Within LAK on r2SCAN geometries, the O atom (of those within 4 Å) whose 1s level changes most at an O vacancy (charge 0) in amorphous InGaZnO4 of low density (5.24 g/cm³) (remark: such values missed their lab check; a learned potential made the glass; some sites aren't minima in HSE06; some sites include a lasting rearrangement of the glass) is found to have an absolute value of C_Q(¹⁷O), averaged over the 5 sites with 1 In + 2 Ga coordination of 4.57 MHz and a size of the quadrupole coupling C_Q of ¹⁷O (mean over the 7 sites where it's bonded to 1 In, 1 Ga and 1 Zn) of 4.08 MHz.